Simulation summary

crystal & case & method & remark & result \\
\hline
S substituting for Al at the metastable form of the coincidence interface of Al3Sc(111) with N-terminated wurtzite AlN(000-1) & one solute atom per 1.16 nm², matched at 4:13 surface cells, rotated by 13.9°, AlN strained by 3.2% and 3.2% & r2SCAN meta-GGA & not checked against measurements; an idealized interface, with no sites tried inside the AlN; the clean interface may be only metastable; the fracture surfaces are metastable; the conductor would break within itself first & ΔEFS of a substitutional solute, bulk Al3Sc site to Al3Sc fracture surface (negative if bound) -3.40 eV \\
GaAs (F-43m) with Mg on 6.25% of the Ga sites (1.4×10²¹ cm⁻³) & periodic array of neutral dopants, at the undoped r2SCAN lattice, no spin-orbit coupling & LAK on r2SCAN geometries & not checked against measurements & change in VBM energy due to doping, with the host atom cores as reference 0.092 eV; retained spectral weight at the valence band maximum (VBM) 97 %; Mg share of the VB edge 0.8 %; conduction-band shift ΔEc relative to the undoped crystal, aligned at the host cores 0.161 eV; unfolded weight at the conduction band edge Ec 90 %; Mg contribution to the conduction band minimum 0.3 % \\
amorphous 5:1:6 indium-gallium-zinc oxide & O atom (bonded to 2 In and 1 Ga at 1.84 to 2.36 Å), defect-free, quenched sample 3 & LAK on r2SCAN geometries & such values missed their lab check; a learned potential made the glass & ¹⁷O C_Q 4.45 MHz \\
β-Si3N4(0001) with 6.0 OH/nm² and 6.0 NH/nm² & reaction O-H* + Ru(tmm)(CO)3 → O-Ru(CO)3(tmm·H)* (Ru(tmm)(CO)3 = tricarbonyl(trimethylenemethane)ruthenium) at a full inhibitor layer of bis(dimethylamino)dimethylsilane (bound by SiMe2(NMe2)2 + H* → SiC4H12N* + C2H7N; 2.0 per nm²), 1.50 nm² cell, gas at 10 Pa & transition-state theory on ωB97M-V//r2SCAN+rVV10 & not checked against measurements; a structure isn't fully relaxed; from a constrained structure, not a true saddle; the final products' energy is unknown; the slab has a lower form; with estimated vibrations & common logarithm of the net per-site reaction rate in s⁻¹ at 150 °C, competition from other reactions ignored -43.6; common logarithm of the net per-site reaction rate in s⁻¹ at 250 °C, competition from other reactions ignored -35.5; common logarithm of the net per-site reaction rate in s⁻¹ at 350 °C, competition from other reactions ignored -29.9 \\